DFT results

rev-vdW-DF2 run on the reaction CCHCCHCH(C)O* + O* → CCHCCCH(C)O* + OH* on Ru(10-15) (remark: this method missed its lab check) finished: ΔE‡ from the separately adsorbed reactants = 1.83 eV
rev-vdW-DF2 run on *CH3CCHC(CH)O + *O → *CH3CCHC(C)O + *OH on Mo(321) (remark: this method missed its lab check) finished: ΔE‡ from the separately adsorbed reactants = 1.15 eV